Q: What does RPBE on rescaled r2SCAN geometries give for a freestanding 0.66-nm-thick (0001)-oriented thin film of TaSi2 (tantalum silicide) (space group P6222) (3 atomic layers, 300 K, current along [10-10]) (remark: not checked against measurements)?
A: The ballistic conductance per unit width G/W is 6.49 G₀/nm, the Sharvin conductance per unit cross section G_Sh/A is 0.760 ×10¹⁵ S/m², the (G_bal/A)/(G_bal/A)_bulk is 2.15 and the fraction of bulk conductivity at the same constant scattering time is 1.74.

Task: estimate the PBEsol + non-self-consistent spin-orbit coupling on rescaled r2SCAN geometries result for a freestanding 1.14-nm-thick (111)-oriented thin film of TaN (tantalum nitride) (space group Fm-3m) (9 atomic layers, both faces Ta-terminated, 300 K, current along [10-1]) (remark: not checked against measurements).
Answer: G_ball/W (ΔE_F = -0.2 eV) 12.2 G₀/nm, G_ball/W (ΔE_F = -0.1 eV) 13.1 G₀/nm, G_ball/W (ΔE_F = +0.1 eV) 13.6 G₀/nm and G_ball/W (ΔE_F = +0.2 eV) 14.2 G₀/nm

Q: What does r²SCAN give for a freestanding 2.94-nm-thick (110)-oriented thin film of MoSi2 (molybdenum silicide) (space group I4/mmm) (13 atomic layers, with 5.6 F atoms/nm² adsorbed in an ordered layer on the top face, 300 K, current along [1-10]) (remark: not checked against measurements)?
A: The G_ball/W (ΔE_F = -0.2 eV) is 8.66 G₀/nm, the G_ball/W (ΔE_F = -0.1 eV) is 6.98 G₀/nm, the G_ball/W (ΔE_F = +0.1 eV) is 8.59 G₀/nm and the G_ball/W (ΔE_F = +0.2 eV) is 8.29 G₀/nm.

Q: What does RPBE on rescaled r2SCAN geometries give for a free-standing 0.59 nm thick (001) film of TaAs (space group I41md) (4 atomic layers, unlike faces with the top one Ta-terminated, with 8.4 N atoms/nm² adsorbed in an ordered layer on the top face, 300 K, current along the more conductive in-plane <100> axis) (remark: not checked against measurements)?
A: The G_ball/W (ΔE_F = -0.2 eV) is 5.98 G₀/nm, the G_ball/W (ΔE_F = -0.1 eV) is 8.22 G₀/nm, the G_ball/W (ΔE_F = +0.1 eV) is 4.62 G₀/nm and the G_ball/W (ΔE_F = +0.2 eV) is 3.92 G₀/nm.

Q: What does r²SCAN give for a freestanding 1.14-nm-thick (001)-oriented thin film of TaP (tantalum phosphide) (space group I41md) (8 atomic layers, unlike faces with the top one Ta-terminated, with 9 F atoms/nm² adsorbed in an ordered layer on the top face, 300 K, current along the less conductive in-plane <100> axis) (remark: not checked against measurements)?
A: The G_ball/W (ΔE_F = -0.2 eV) is 4.62 G₀/nm, the G_ball/W (ΔE_F = -0.1 eV) is 4.02 G₀/nm, the G_ball/W (ΔE_F = +0.1 eV) is 2.24 G₀/nm and the G_ball/W (ΔE_F = +0.2 eV) is 1.73 G₀/nm.

Q: What does r²SCAN give for a free-standing 0.43 nm thick (10-11) film of NbSi2 (space group P6222) (11 atomic layers, both faces Si-terminated and cut 0.67 Å above the next Si layer, 300 K, current along [1-210]) (remark: not checked against measurements; the relaxation wasn't fully converged; magnetic here, unlike the bulk, perhaps spuriously; functionals differ widely on its moments; very sensitive to the Fermi level)?
A: The G_ball/W (ΔE_F = -0.2 eV) is 2.45 G₀/nm, the G_ball/W (ΔE_F = -0.1 eV) is 1.77 G₀/nm, the G_ball/W (ΔE_F = +0.1 eV) is 1.99 G₀/nm and the G_ball/W (ΔE_F = +0.2 eV) is 2.13 G₀/nm.

Task: estimate the r²SCAN result for a freestanding 2.96-nm-thick (111)-oriented thin film of Ta (space group Im-3m) (31 atomic layers, 300 K, current along [10-1]) (remark: not checked against measurements; magnetic here, unlike the bulk, perhaps spuriously; functionals differ widely on its moments).
Answer: ballistic conductance per unit width G/W 29.1 G₀/nm, Sharvin conductance per unit cross section G_Sh/A 0.761 ×10¹⁵ S/m², (G_bal/A)/(G_bal/A)_bulk 0.448, fraction of bulk conductivity at the same constant scattering time 0.239 and ballistic conductance fraction max(G↑, G↓)/(G↑ + G↓) 50 %

Task: estimate the PBEsol on rescaled r2SCAN geometries result for a freestanding 0.62-nm-thick (110)-oriented thin film of CoSi (cobalt silicide) (space group P213) (12 atomic layers, both faces Si-terminated and cut 0.58 Å above the next Co/Si layer, with 3.7 H atoms/nm² adsorbed in an ordered layer on the top face, 300 K, current along [001]) (remark: not checked against measurements; functionals differ widely on its moments).
Answer: ballistic conductance per unit width G/W 2.97 G₀/nm, Sharvin conductance per unit cross section G_Sh/A 0.371 ×10¹⁵ S/m², (G_bal/A)/(G_bal/A)_bulk 4.91, fraction of bulk conductivity at the same constant scattering time 4.65, majority-spin ballistic conductance fraction G_maj/(G_maj + G_min) 51 % and fraction of the adsorbate-free film's ballistic conductance along the same lattice direction 0.772

Task: estimate the PBEsol on rescaled r2SCAN geometries result for a freestanding 5.12-nm-thick (111)-oriented thin film of Ir (space group Fm-3m) (23 atomic layers, 300 K, current along [10-1]) (remark: not checked against measurements).
Answer: ballistic conductance per unit width G/W 115 G₀/nm, Sharvin conductance per unit cross section G_Sh/A 1.76 ×10¹⁵ S/m², (G_bal/A)/(G_bal/A)_bulk 0.860 and fraction of bulk conductivity at the same constant scattering time 0.744

Task: estimate the PBEsol + non-self-consistent spin-orbit coupling on rescaled r2SCAN geometries result for a freestanding 5-nm-thick (111)-oriented thin film of Au (space group Fm-3m) (21 atomic layers, 300 K, current along [1-21]) (remark: not checked against measurements).
Answer: ballistic conductance per unit width G/W 53.8 G₀/nm, Sharvin conductance per unit cross section G_Sh/A 0.842 ×10¹⁵ S/m², (G_bal/A)/(G_bal/A)_bulk 0.953 and fraction of bulk conductivity at the same constant scattering time 0.937

Task: estimate the r²SCAN result for a freestanding 0.73-nm-thick (100)-oriented thin film of Pt-Al compound PtAl (space group P213) (6 atomic layers, both faces Al/Pt-terminated and cut 0.92 Å above the next Al/Pt layer, with 4.2 N atoms/nm² adsorbed in an ordered layer on the top face, 300 K, current along the less conductive in-plane <100> axis) (remark: not checked against measurements; the adsorbed layer is unstable against desorbing as molecules).
Answer: ballistic conductance per unit width G/W 2.98 G₀/nm, Sharvin conductance per unit cross section G_Sh/A 0.316 ×10¹⁵ S/m², (G_bal/A)/(G_bal/A)_bulk 1.56, fraction of bulk conductivity at the same constant scattering time 1.06 and fraction of the adsorbate-free film's ballistic conductance along the same lattice direction 0.679

Task: estimate the r2SCAN on rescaled PBEsol geometries result for a freestanding 3-nm-thick (111)-oriented thin film of Co (space group Fm-3m) (15 atomic layers, 300 K, current along [1-21]) (remark: not checked against measurements).
Answer: ballistic conductance per unit width G/W 42.2 G₀/nm, Sharvin conductance per unit cross section G_Sh/A 1.08 ×10¹⁵ S/m², (G_bal/A)/(G_bal/A)_bulk 0.849, fraction of bulk conductivity at the same constant scattering time 0.854 and majority-spin ballistic conductance fraction G_maj/(G_maj + G_min) 49 %